DFT results

Calculations on HfNbZnC in P-3m1 with r2SCAN+SOC yield a formation energy of -0.53 eV atom⁻¹.

Calculations on TiCuAl2 in P4/mmm with SCAN yield a mean density of states in a window of roughly ±0.2 eV centred on E_F of 0.461 states/eV per atom and an average Fermi velocity of 4.724 10⁵ m/s.

Calculations on NbRuNiAl in I-4m2 (under 8 GPa) with PBEsol yield an average volume per atom of 13.3 Å3/atom.

Calculations on IrPtAl2 in Fm-3m with HISS (remark: without LO-TO splitting) yield a maximum zone-center phonon frequency (no LO-TO splitting) of 328 cm⁻¹.

With r2SCAN, we obtain for GaAsO4 in C2221 a mean high-frequency relative permittivity of 2.750 and a zero-frequency electronic refractive index (directional average) of 1.658.

Calculations on TiMoAlN in P-6m2 with HSE06 yield a mean density of states in a window of roughly ±0.2 eV centred on E_F of 0.389 states/eV per atom.

Calculations on ScRu2GeP in I4mm with PBEsol yield a mean density of states in a window of roughly ±0.2 eV centred on E_F of 0.352 states/eV per atom, a Hill shear modulus of 76.92 GPa, a polycrystalline Young's modulus (Hill) of 202.0 GPa, a stiffness matrix element C11 of 294.5 GPa, a stiffness matrix element C12 of 141.0 GPa and a stiffness matrix element C13 of 116.6 GPa.

With LDA (VWN), we obtain for Ta3Fe in P4/mmm a magnetic moment of 0.10 μB/atom.